Computed values

La8P3NS3 in R-3m, Se substituting for P, 1 in 6 by HSE06 => density of states N(E) averaged over approximately EF ± 0.4 eV 0.526 states/eV per atom
Y8CSe3S4 in R-3m, neutral C-on-S antisite (site 2 of 2), 32-atom cell by PBEsol => density of states N(E) averaged over approximately EF ± 0.4 eV 0.317 states/eV per atom
Bi3Pd2Ba in #166 by TM => density of states N(E) averaged over approximately EF ± 0.4 eV 0.397 states/eV per atom
ScS in #194, point defect W_Sc, on 1 of 16 sublattice sites by r2SCAN+rVV10 => density of states N(E) averaged over approximately EF ± 0.4 eV 0.460 states/eV per atom
Cu2PtMn in #123, point defect Zn_Pt, on 1 of 8 sublattice sites by r2SCAN => density of states N(E) averaged over approximately EF ± 0.4 eV 0.334 states/eV per atom, DOS spin polarization near EF -29.84 %, M_tot per cell 36.72 μB, largest on-site spin moment 4.161 μB
GdCa2O3 in #12 by PBEsol => density of states N(E) averaged over approximately EF ± 0.4 eV 0.342 states/eV per atom, largest on-site spin moment 6.844 μB
Pd3PtMg2 in #65, point defect Pt_Mg⁰, 36-atom simulation cell by r2SCAN+D3(BJ)-ATM => density of states N(E) averaged over approximately EF ± 0.4 eV 0.525 states/eV per atom
AgRh2Se4 in #141, point defect I_Se, on 1 of 16 sublattice sites by r2SCAN => density of states N(E) averaged over approximately EF ± 0.4 eV 0.459 states/eV per atom
Pt4SSe6Te in #8, point defect Va_Se⁰ (site 4 of 6), 24-atom simulation cell by LDA => density of states N(E) averaged over approximately EF ± 0.4 eV 0.311 states/eV per atom
NpP in #225 by PBEsol => density of states N(E) averaged over approximately EF ± 0.4 eV 2.954 states/eV per atom, DOS spin polarization near EF 84.61 %, largest on-site spin moment 3.134 μB; vs experimental value: ordered moment = 2.3 μB (NaCl type, for Np, larger of two moments in 3+3- structure)
Ga3In3Pt2Zr8 in #139 by r2SCAN+D3(BJ)+SOC (remark: doubtful: the cells may differ in a second way, such as a distortion that only some of them made, so their differences needn't come from the stated change) => density of states N(E) averaged over approximately EF ± 0.4 eV 0.637 states/eV per atom
Zr3Te in #123, point defect S_Te, on 1 of 8 sublattice sites by HSE06 => density of states N(E) averaged over approximately EF ± 0.4 eV 0.622 states/eV per atom
Mg2HfGa5 in P-1 by HSE06 (remark: doubtful) => density of states N(E) averaged over approximately EF ± 0.4 eV 0.305 states/eV per atom
Sc6CoAg2 in Amm2 by PBEsol => density of states N(E) averaged over approximately EF ± 0.4 eV 1.380 states/eV per atom
SrMg5Y4 in P4/mmm, Hf substituting for Y (next to 8 Mg and 6 Y), 1 in 16 by PBEsol => density of states N(E) averaged over approximately EF ± 0.4 eV 0.994 states/eV per atom
rhombohedral Bi in R-3m, Ge substituting for Bi, 1 in 32 by LAK (remark: doubtful) => density of states N(E) averaged over approximately EF ± 0.4 eV 0.203 states/eV per atom